Computed values

| crystal | symmetry | functional | remark | E_mix (ref. ScTi5 and ScHf5, both P-62m) [meV atom⁻¹] |
|---|---|---|---|---|
| ScHfTi4 | P-6 | r²SCAN+SOC | doubtful: the cell and its end members may not have kept one structure | 18.75 |